DFT results

SnTiSiO<sub>6</sub> (space group No. 1) | GGA-PBE | mixing energy relative to SnSi<sub>2</sub>O<sub>6</sub> and SnTi<sub>2</sub>O<sub>6</sub> in the C2 structure: -0.824 meV per atom